First-principles data

According to r²SCAN+rVV10, Na3Sc2PuTe6 (space group #12) has a closest Sc–Te contact distance of 2.95 Å, a closest Na–Te contact distance of 3.11 Å and a closest Pu–Te contact distance of 3.11 Å. According to r²SCAN+rVV10, C26H22CuN8O12 (space group #2) has an average QTAIM atomic volume of Cu of 9.8 Å³, an average QTAIM atomic volume of C of 8.2 Å³, an average QTAIM atomic volume of O of 17.7 Å³, an average QTAIM atomic volume of N of 13.1 Å³ and an average QTAIM atomic volume of H of 4.7 Å³. At the r²SCAN level, Nb3WRe (space group #63) shows an Im ε_inter at ħω = 0.5 eV of 69, an Im ε_inter at ħω = 0.75 eV of 43, an Im ε_inter at ħω = 1 eV of 49, an Im ε_inter at ħω = 1.25 eV of 36, an Im ε_inter at ħω = 1.5 eV of 34 and an Im ε_inter at ħω = 2 eV of 27. At the r²SCAN level, Hf2MnZn (space group #123) shows a L* value of 76, an a* of 2, a color parameter b* of 1 and a chroma in the CIE L*a*b* colour space of 2.